Simulation summary

| crystal | space group | system | method | remark | result |
|---|---|---|---|---|---|
| monoclinic gallium sesquioxide | - | As substitutional on O, +1 charged defect at the triply coordinated O position with two Ga neighbors on tetrahedral sites | r2SCAN | - | As self-force constant along the softest principal axis 16.2 eV/Å²; middle eigenvalue of the on-site force-constant matrix of As 22.4 eV/Å²; on-site force constant of As along the stiffest direction 26.4 eV/Å² |
| zinc-blende gallium monophosphide | - | As substitutional on Ga, defect charge of +2 | HSE06 | - | direction-independent on-site spring constant k of arsenic 13.8 eV/Å² |
| wurtzite zinc monoxide | P6_3mc | As substitutional on Zn, defect charge of +3 | r2SCAN | - | As self-force constant along the softest principal axis 42.8 eV/Å²; middle eigenvalue of the on-site force-constant matrix of As 44.9 eV/Å²; on-site force constant of As along the stiffest direction 44.9 eV/Å² |
| diamond cubic elemental silicon | Fd-3m | As in an interstitial position, defect charge of +1 | r2SCAN | - | As self-force constant along the softest principal axis 4.7 eV/Å²; middle eigenvalue of the on-site force-constant matrix of As 9.3 eV/Å²; on-site force constant of As along the stiffest direction 15.2 eV/Å² |
| α-aluminum(III) oxide | - | As substitutional on O, defect charge of -1 | r2SCAN | - | As self-force constant along the softest principal axis 13.5 eV/Å²; middle eigenvalue of the on-site force-constant matrix of As 34.8 eV/Å²; on-site force constant of As along the stiffest direction 47.9 eV/Å² |
| cubic boron nitride | - | As substitutional on B, defect charge of +2 | r2SCAN | - | direction-independent on-site spring constant k of arsenic 54.1 eV/Å² |
| wurtzite BeO | P63mc | As on O's site, charge -1 | r2SCAN | - | direction-independent on-site spring constant k of arsenic 29.6 eV/Å² |
| rock-salt magnesium monoxide | - | As substitutional on O, q = +1, 2 unpaired spins | PBEsol | - | As self-force constant along the softest principal axis 15.0 eV/Å²; middle eigenvalue of the on-site force-constant matrix of As 15.2 eV/Å²; on-site force constant of As along the stiffest direction 20.3 eV/Å² |
| 3C-SiC | F-43m | interstitial As, charge +5 | PBEsol | - | As self-force constant along the softest principal axis 26.8 eV/Å²; middle eigenvalue of the on-site force-constant matrix of As 26.8 eV/Å²; on-site force constant of As along the stiffest direction 28.4 eV/Å² |
| baddeleyite (zirconium(IV) oxide) | - | As substitutional on Zr, defect charge of -1 | PBEsol | - | As self-force constant along the softest principal axis 15.4 eV/Å²; middle eigenvalue of the on-site force-constant matrix of As 17.3 eV/Å²; on-site force constant of As along the stiffest direction 20.5 eV/Å² |
| wurtzite gallium mononitride | - | As substitutional on N, neutral charge state | HSE06 | - | As self-force constant along the softest principal axis 21.9 eV/Å²; middle eigenvalue of the on-site force-constant matrix of As 21.9 eV/Å²; on-site force constant of As along the stiffest direction 22.6 eV/Å² |
| zinc-blende indium monophosphide | - | As substitutional on In, neutral charge state | PBEsol | from a small supercell, whose images affect the defect strongly | direction-independent on-site spring constant k of arsenic 7.5 eV/Å² |
| zinc-blende boron monophosphide | - | As substitutional on B, defect charge of +2 | r2SCAN | - | direction-independent on-site spring constant k of arsenic 22.1 eV/Å² |
| IGZO | R3m | As substitutional on Zn, modeled as ordered, charge state q = +3 | r2SCAN | - | As self-force constant along the softest principal axis 38.1 eV/Å²; middle eigenvalue of the on-site force-constant matrix of As 48.0 eV/Å²; on-site force constant of As along the stiffest direction 48.0 eV/Å² |
| beta-trisilicon tetranitride | - | As substitutional on Si, defect charge of +1 | PBEsol | - | As self-force constant along the softest principal axis 34.6 eV/Å²; middle eigenvalue of the on-site force-constant matrix of As 38.8 eV/Å²; on-site force constant of As along the stiffest direction 41.7 eV/Å² |